{"compound": "Rh self-diffusion along the Σ7 (321)[-111] symmetric tilt grain boundary in fcc Rh", "method": "RPBE", "remark": "the same calculation in r2SCAN missed its lab check", "Rh vacancy formation energy [eV]": 0.96, "E_f(Rh_i) [eV]": 1.58}
{"compound": "Rh self-diffusion along the coincidence interface of Rh(111) with two sheets of graphene", "system": "matched at 13:16 surface cells, rotated by 13.9°, graphene strained by -1.6% and -1.6%", "method": "r²SCAN+rVV10", "remark": "the same calculation in r2SCAN missed its lab check; an idealized interface", "Rh vacancy formation energy [eV]": 1.37, "E_f(Rh_i) [eV]": 1.19}
{"compound": "Rh self-diffusion along the coherent interface of Rh(111) with Ru(0001)", "system": "matched at 1:1 surface cells, rotated by 0°, Ru strained by -0.6% and -0.6%", "method": "DFT (PBEsol)", "remark": "the same calculation in r2SCAN missed its lab check; an idealized interface", "Rh vacancy formation energy [eV]": 2.02, "E_f(Rh_i) [eV]": 7.02}
{"compound": "Rh self-diffusion along the coincidence interface of Rh(111) with Al-terminated α-Al2O3(0001)", "system": "commensurate 3:1 interface supercell, rotated 30°, Al₂O₃ strained -2.2%/-2.2%", "method": "r2SCAN meta-GGA", "remark": "this method missed its lab check; an idealized interface; the cell's two interfaces act on each other across the thin layer", "Rh vacancy formation energy [eV]": 1.06, "E_f(Rh_i) [eV]": 3.10}